Simulation summary

Task: estimate the HSE06 on r2SCAN geometries result for a Zn atom (bonded to 4 O; 3.98 Å from the defect) at interstitial H (charge -1; as a hydroxyl; nearest metals Ga at 2.4 Å, Ga at 2.5 Å, Zn at 2.5 Å, Zn at 3.2 Å and In at 3.4 Å) in amorphous InGaZnO4 of low density (4.75 g/cm³) (remark: such values missed their lab check; a learned potential made the glass; metals trap two of the electrons, and in HSE06 such forms are almost never as stable as charge +1; includes a lasting rearrangement of the glass).
Answer: ⁶⁷Zn quadrupole coupling constant (C_Q) 22.2 MHz